Calculated properties

formula & symmetry & case & method & result \\
\hline
aluminum phosphate & C2, #5 & temperature: 1200 & PET-MAD corrected by r2SCAN, by classical dynamics at 300 K & linear thermal expansion at 300 K in dynamics under a potential corrected by DFT -4.0 10⁻⁶/K \\
Ca1 F6 Sn1 & R-3, #148 & - & r2SCAN+rVV10 & volume 15 Å³/atom \\